SmHoS2Br2 (Pmm2) | r2SCAN+rVV10 (remark: 4f levels left out) | layer exfoliation energy: 13.3 meV/Å² | exfoliation energy per atom: 49 meV atom⁻¹ | vacuum potential jump across the isolated layer: 0.03 eV | monolayer thickness excluding van der Waals radii: 6.28 angstrom | layer-to-layer distance in the crystal: 8.01 angstrom
NbCu2YSr2O8 (P4/mmm) | DFT (r2SCAN) | nearest-neighbour bond length d(Cu–O): 1.95 angstrom | nearest-neighbour bond length d(Nb–O): 1.95 angstrom | nearest-neighbour bond length d(Y–O): 2.42 angstrom | nearest-neighbour bond length d(Sr–O): 2.77 angstrom
marcasite-type CrSb2(010) surface, top layer a half layer of Cr, then Sb | DFT (r2SCAN) | on-site magnetic moment μ of the outermost Cr atoms: 3.80 μB
AuLaSrTe2S(011) surface (Cmcm), top layer Au (out of AuTe), then Te (out of AuTe) and S | r2SCAN+rVV10 | outward displacement of the outermost Au atoms relative to the slab centre: -0.48 angstrom
CeOI2 (R3m) | r2SCAN+rVV10 | depth of the monolayer conduction band minimum below the vacuum level: 5.56 eV | monolayer thickness excluding van der Waals radii: 4.73 angstrom | lattice strain on going from bulk to free-standing monolayer: 0.0 % | layer-to-layer distance in the crystal: 8.14 angstrom | nearest atom-pair distance across the interlayer gap: 4.11 angstrom
Sr2GaSi3 (Pmm2), (111) surface, ending in 2 Si over 2 Sr | DFT (r2SCAN) | work function φ: 3.52 eV
Cd3BeS4 (P-43m), Be vacancy | r2SCAN with HSE06 band edges (remark: further charges may be stable) | emission linewidth at 300 K for electron capture by the -1 charge state: 0.40 eV
ordered Sr0.5Ca0.5CO3 (Pmc21), interstitial H atom | DD-RSH-CAM | (+1/−1) CTL above the VBM: 5.40 eV | (+1/−1) CTL below the CBM: 4.04 eV
Ca5CuO6 (C2/m), (111) surface, ending in Ca2O2 over CaCuO2 | DFT (r2SCAN) | on-site magnetic moment μ of the outermost Cu atoms: 0.61 μB
W2Ba3O9 (R-3c), native O interstitial, at the chemical potential limit most favorable to the defect | r2SCAN with HSE06 band edges | formation energy ΔEf with the Fermi level at the center of the bandgap: 2.55 eV
Al2Pt3Zr(10-10) surface (P63/mmc), top layer PtAl, then ZrPt | DFT (r2SCAN) | surface energy: 1.91 J/m2
pyrite-type MnSe2 (Pa-3), (100) surface, ending in Se over Mn | DFT (r2SCAN) | mean tensile surface stress (τ11 + τ22)/2: 1.1 N/m